First-principles data

[HSE06] gallium(III) nitride (GaN), defect pair of Fe replacing Ga and Li replacing Ga (FeGa–LiGa), charge +1, spin 3, about Cs symmetry, nucleus: N with 3 Ga at 1.95 to 1.96 Å and 1 Li at 2.20 Å, 3.85 Å from the atom with the most spin, mean of 2 alike (remark: may be spin-contaminated): ¹⁴N isotropic hyperfine coupling constant = 4.12 MHz, ¹⁴N anisotropic hyperfine constant b (A∥ = a + 2b) = 5.89 MHz, ¹⁴N nuclear quadrupole coupling constant = 4.42 MHz, EFG asymmetry parameter η = 0.04, Voronoi atomic spin population ρ = 0.760 electrons, s-orbital spin population in the atom's PAW sphere = 0.019 electrons